Computed values

[PBEsol+SOC] PbFCl-type lanthanum oxide iodide (space group No. 129) (remark: doubtful: it relaxed to a cell whose proportions differ from the given one's by over 8%): shear modulus (VRH average) = 18.09 GPa, E_VRH = 43.08 GPa, elastic constant C11 = 103.3 GPa, elastic constant C12 = 21.90 GPa, elastic constant C13 = 9.70 GPa, elastic constant C33 = 13.08 GPa
[DFT-PBE] PdAg2Cu3Sn2 (space group No. 6), -0.8% [100] uniaxial strain: N(E) within ~0.2 eV of EF = 0.317 states/eV per atom, stress along the uniaxial loading direction (positive for tension) = -0.498 GPa
[PET-MAD-S 1.6 (machine-learned potential)] Al3B5As8 (space group Pm): mean atomic volume = 18 Å3/atom
[DFT-PBEsol] TiWO5 (space group No. 107) (remark: doubtful): effective mass of electrons = 0.37 m0
[DFT (LDA)] Hf2FePt3 (space group No. 166): net spin moment = 0.3 μB per atom
[PET-OMat-S (machine-learned potential)] Co5AgNi4 (space group No. 156): bulk modulus = 179 GPa
[DFT (LDA)] hafnium germanate (space group No. 65): effective mass of electrons = 0.36 m0
[PET-OMAD-S (machine-learned potential)] 2H-zinc monosulfide, from an initial WZ structure: relative total energy (P63mc phase taken as zero) = 1.20 meV/atom
[PBE+D3] Ga2S2Te (space group No. 109), under 4 GPa pressure (remark: without LO-TO splitting): highest-frequency Γ mode without LO–TO splitting = 410 1/cm
[PBE+U] Sr2Fe2O5 (space group No. 9): ΔEf = -2.4 eV atom⁻¹; vs experiment: Sr2Fe2O5 (Ima2): formation enthalpy -509.6 kcal/mol (298 K)
[DFT (LDA)] dibismuth triselenide, two-dimensional crystal: VBM depth below vacuum = 6.1 eV
[DFT-PBEsol] In2GaP2Sb (space group No. 44): calculated direct band gap = 0.287 eV